Simulation summary

Compound, Space group, Case, Theory, Remark, "Activation energy for Nb-vacancy-mediated diffusion at equilibrium under Nb-rich conditions, referenced to the most stable site [eV]", "Equilibrium activation energy Q for diffusion via Nb vacancies in the N-rich limit, measured from its lowest-energy site [eV]"
NbN (niobium mononitride), "P-6m2, #187", "La in solid solution, rich limits set by the pure elements or spontaneous vacancies, ignoring other compounds", r²SCAN, this method missed its lab check, 5.56, 2.90